Q: What does r²SCAN+rVV10 give for Va_I× in cubic Re₃Cs₃S₄I₄ in Fm3̄m (Wyckoff position 24e at (0.29, 0, 0), I-rich limit)?
A: The unrelaxed formation energy is 2.47 eV and the change of net moment is 1 μB.